{"compound": "CoSi₂(111) (bare, Si-Co-Si termination)", "system": "surface Si atom (bonded to 3 Co and 3 Si, and to 2 C of the adsorbate; 0.2 Å below the adsorbate-free surface's top heavy atom; one of 3 alike) beside intact adsorbed benzene, at a coverage of 0.91/nm²", "method": "r2SCAN+rVV10", "shortest Si–Co bond [angstrom]": 2.13, "max. Si-Co bond distance [angstrom]": 2.22, "minimum bond distance r_min(Si–Si) [angstrom]": 2.50, "longest Si–Si bond length [angstrom]": 2.60, "Si–C(ads) bond length [angstrom]": 2.07}